Calculations on TaF5* on Si-terminated TaSi2(10-12) precovered by CH3* at 6.5 nm⁻² (1.53 nm² surface supercell) with r2SCAN+rVV10//rev-vdW-DF2 (remark: a rough estimate, and no saddle) yield an energy barrier for the molecule to penetrate the adlayer, relative to the gas phase of 0.23 eV.

Calculations on Si3H8 adsorbed on the Ni/Si-terminated (111) surface of NiSi precovered with 1.9 Me-amd per nm² (1.54 nm² cell, Me-amd: N,N'-dimethylacetamidinate) with optB88-vdW//rev-vdW-DF2 (remark: the search may have missed a lower arrangement of the layer; a rough estimate, and no saddle) yield an energy barrier for the molecule to penetrate the adlayer, relative to the gas phase of 0.20 eV.